Computed values

With PBEsol, we obtain for GeTiZn [P-6m2] a softest optical mode frequency at q = 0 (negative if unstable) of 66.85 cm⁻¹. Calculations on La2MgO6Si [C2/m] with rVV10 (remark: doubtful) yield a hole effective mass (harmonic mean over directions) of 1.720 m₀. With MACE-MPA-0 (machine-learned potential), we obtain for Mg2InNbO6 [R3] a B0 of 151 GPa. With PBEsol, we obtain for CaCdF4 [Pmmn] (2 + 2 superlattice) (remark: doubtful) a hole effective mass (harmonic mean over directions) of 2.797 m₀. With PBEsol, we obtain for Au2Br3ILi6 [C2] a hole effective mass (harmonic mean over directions) of 0.658 m₀. With HSE06, we obtain for Ir2LaNb2 [Fmmm] a computed Eg of 0.00 eV. With r2SCAN+rVV10, we obtain for Ag3AuSn [Cm] (remark: doubtful: it includes the strain energy of another functional's geometry) a ΔH_mix relative to Ag4Sn (I4/m) and Au4Sn (I4/m) of -35.54 meV per atom. Calculations on V5Mo2 [I4/mmm] (at 10 GPa) with r2SCAN yield an atomic volume of 13.3 Å³/atom.